DFT results

When the (011) surface of AlCuTeS (I212121, no. 24) (against: CdTe) is calculated with band alignment (HSE06, as a correction to r²SCAN+rVV10) (remark: from the mean of two faces 0.6 eV apart), the HSE06 CBO vs. CdTe at the lowest-energy facet is 0.15 eV, the hybrid-functional (HSE06) hole barrier ΔEv from CdTe for the most stable surface is 0.05 eV and the HSE06 limiting barrier height for carriers from CdTe is 0.05 eV.
When the Bi_Ti defect in geikielite (TiMgO3) (R-3, no. 148) is calculated with r²SCAN, against HSE06's band edges, the donor depth below Ec is 2.34 eV, the acceptor ionisation energy (EA − EV) is 2.97 eV and the ionization energy of the deepest defect level, measured from the nearer band edge is 2.34 eV.
We ran HSEsol on NiSn7Ge16O48 (C2) and found that its calculated density is 5.07 g/cc and its decomposition energy ΔEd (compound minus competing phases) is 125 meV per atom.
We ran r2SCAN on intermetallic Ni6CuZn3 (P21/m, no. 11) (remark: the magnetic order is undecided) and found that its magnetic moment is 0.00 μB per atom.